First-principles data

dissociation of adsorbed cyclo[C(CH2CH3)CH2CH2CH2CH] into cyclo[C(CH2CH3)CH2CH2CHCH]* and H* on Ru(10-11) by rev-vdW-DF2 → carbon-hydrogen distance in the activated complex (bond being broken) 1.48 Å, ν_imag of the transition state (magnitude, slab frozen) 831 cm^-1, net charge on the adsorbate at the saddle point (Bader partitioning) -0.30 e, change in forward activation energy on including zero-point energy -0.12 eV
reaction Rh(acac)(CO)2* → Rh(CH3C(O)CHC(CH2)O)(CO)2* + H* on Rh(111) precovered with 5.1 H per nm², 1.57 nm² cell, acac: acetylacetonate by rev-vdW-DF2 → carbon-hydrogen distance in the activated complex (bond being broken) 1.42 Å, ν_imag of the transition state (magnitude, slab frozen) 720 cm^-1, net charge on the adsorbate at the saddle point (Bader partitioning) -0.34 e, change in forward activation energy on including zero-point energy -0.16 eV
bond scission of adsorbed CHCHCHCHCHC that gives CHCHCCHCHC* and H* on cobalt (0001) by rev-vdW-DF2 → carbon-hydrogen distance in the activated complex (bond being broken) 1.57 Å, ν_imag of the transition state (magnitude, slab frozen) 868 cm^-1, net charge on the adsorbate at the saddle point (Bader partitioning) -1.33 e, change in forward activation energy on including zero-point energy -0.18 eV
reaction MoCp2* + O* → Mo(cyclo[CCHCHCHCH])(Cp)* + OH* on Mo(110) by rev-vdW-DF2 → carbon-hydrogen distance in the activated complex (bond being broken) 1.46 Å, length of the forming H-O bond in the transition state 1.22 Å, ν_imag of the transition state (magnitude, slab frozen) 1309 cm^-1, net charge on the adsorbate at the saddle point (Bader partitioning) -2.00 e, change in forward activation energy on including zero-point energy -0.12 eV
the reaction CH3CH2CHC* → CH2CH2CHC* + H* on Ir(211) by rev-vdW-DF2 → carbon-hydrogen distance in the activated complex (bond being broken) 1.52 Å, ν_imag of the transition state (magnitude, slab frozen) 861 cm^-1, net charge on the adsorbate at the saddle point (Bader partitioning) -0.28 e, change in forward activation energy on including zero-point energy -0.11 eV